Calculated properties

Task: estimate the PBEsol on r²SCAN geometries result for an Na atom dissolved interstitially in amorphous TaN (largest interstitial voids as initial sites, relaxed, arithmetic mean over sites) (remark: the same calculation in r2SCAN missed its lab check; a learned potential made the glass; an estimate, as the glass settled further at some sites; single hops understate the barrier to diffusion).
Answer: solution energy at the easiest hop's saddle (against bulk Na) 2.72 eV

Q: What does r2SCAN give for an Au atom dissolved interstitially in amorphous Ru50Ti50 (largest interstitial voids as initial sites, relaxed, arithmetic mean over sites) (remark: not checked against measurements; a learned potential made the glass; other atoms move most in some hops)?
A: The solution energy at the easiest hop's saddle (against bulk Au) is 1.25 eV.

Task: estimate the r2SCAN result for an Au atom dissolved interstitially in amorphous Ta4N5 (largest interstitial voids as initial sites, relaxed, arithmetic mean over sites) (remark: this method missed its lab check; a learned potential made the glass; an estimate, as the glass settled further at some sites; single hops understate the barrier to diffusion).
Answer: solution energy at the easiest hop's saddle (against bulk Au) 3.45 eV

Task: estimate the RPBE on r²SCAN geometries result for an extra Ta atom in amorphous Pd80Si20 (relaxed from the largest voids, mean over sites) (remark: not checked against measurements; a learned potential made the glass; other atoms move most in some hops).
Answer: solution energy at the easiest hop's saddle (against bulk Ta) 0.53 eV

Task: estimate the RPBE on r²SCAN geometries result for an extra Ge atom in amorphous Zr41Si11N48 (relaxed from the largest voids, mean over sites) (remark: the same calculation in r2SCAN missed its lab check; a learned potential made the glass; an estimate, as the glass settled further at some sites; single hops understate the barrier to diffusion).
Answer: solution energy at the easiest hop's saddle (against bulk Ge) 1.48 eV

Task: estimate the r2SCAN result for an Mg atom dissolved interstitially in amorphous Ni60Nb40 (largest interstitial voids as initial sites, relaxed, arithmetic mean over sites) (remark: not checked against measurements; a learned potential made the glass; other atoms move most in some hops).
Answer: solution energy at the easiest hop's saddle (against bulk Mg) 2.72 eV

Task: estimate the r2SCAN result for an Bi atom dissolved interstitially in amorphous Ru50Ta50 (largest interstitial voids as initial sites, relaxed, arithmetic mean over sites) (remark: not checked against measurements; a learned potential made the glass; some hops don't start from their lowest state).
Answer: solution energy at the easiest hop's saddle (against bulk Bi) 3.43 eV

Q: What does PBEsol on r²SCAN geometries give for an Be atom dissolved interstitially in amorphous Ru70Ta30 (largest interstitial voids as initial sites, relaxed, arithmetic mean over sites) (remark: not checked against measurements; a learned potential made the glass; some hops end in hardly any well)?
A: The solution energy at the easiest hop's saddle (against bulk Be) is 0.78 eV.

Q: What does RPBE on r²SCAN geometries give for an Nb atom dissolved interstitially in amorphous W2C (largest interstitial voids as initial sites, relaxed, arithmetic mean over sites) (remark: the same calculation in r2SCAN missed its lab check; a learned potential made the glass; some hops end in hardly any well; an estimate, as the glass settled further at some sites; single hops understate the barrier to diffusion)?
A: The solution energy at the easiest hop's saddle (against bulk Nb) is 2.88 eV.

Task: estimate the RPBE on r²SCAN geometries result for an extra Bi atom in amorphous TaN (relaxed from the largest voids, mean over sites) (remark: the same calculation in r2SCAN missed its lab check; a learned potential made the glass; other atoms move most in some hops; an estimate, as the glass settled further at some sites; single hops understate the barrier to diffusion).
Answer: solution energy at the easiest hop's saddle (against bulk Bi) 5.36 eV

Q: What does RPBE on r²SCAN geometries give for an Zr atom dissolved interstitially in amorphous Ni55W45 (largest interstitial voids as initial sites, relaxed, arithmetic mean over sites) (remark: not checked against measurements; a learned potential made the glass; other atoms move most in some hops)?
A: The solution energy at the easiest hop's saddle (against bulk Zr) is 2.35 eV.

Task: estimate the PBEsol on r²SCAN geometries result for an extra La atom in amorphous Cu50Ta50 (relaxed from the largest voids, mean over sites) (remark: not checked against measurements; a learned potential made the glass; other atoms move most in some hops).
Answer: solution energy at the easiest hop's saddle (against bulk La) 3.01 eV

Q: What does r2SCAN give for an Ni atom dissolved interstitially in amorphous Ni50Ta50 (largest interstitial voids as initial sites, relaxed, arithmetic mean over sites) (remark: not checked against measurements; a learned potential made the glass; other atoms move most in some hops)?
A: The solution energy at the easiest hop's saddle (against bulk Ni) is 1.34 eV.

Task: estimate the r2SCAN result for an extra Zr atom in amorphous TiB2 (relaxed from the largest voids, mean over sites) (remark: this method missed its lab check; a learned potential made the glass; an estimate, as the glass settled further at some sites; single hops understate the barrier to diffusion).
Answer: solution energy at the easiest hop's saddle (against bulk Zr) 2.61 eV

Task: estimate the RPBE on r²SCAN geometries result for an Zr atom dissolved interstitially in amorphous Ni60Nb40 (largest interstitial voids as initial sites, relaxed, arithmetic mean over sites) (remark: not checked against measurements; a learned potential made the glass; other atoms move most in some hops).
Answer: solution energy at the easiest hop's saddle (against bulk Zr) 2.20 eV

Task: estimate the PBEsol on r²SCAN geometries result for an extra Y atom in amorphous Ta36Si14N50 (relaxed from the largest voids, mean over sites) (remark: the same calculation in r2SCAN missed its lab check; a learned potential made the glass; the glass settled further at some sites; other atoms move most in some hops; an estimate, as the glass settled further at some sites; single hops understate the barrier to diffusion).
Answer: solution energy at the easiest hop's saddle (against bulk Y) 0.23 eV

Q: What does PBEsol on r²SCAN geometries give for an Sb atom dissolved interstitially in amorphous TaN (largest interstitial voids as initial sites, relaxed, arithmetic mean over sites) (remark: the same calculation in r2SCAN missed its lab check; a learned potential made the glass; an estimate, as the glass settled further at some sites; single hops understate the barrier to diffusion)?
A: The solution energy at the easiest hop's saddle (against bulk Sb) is 5.01 eV.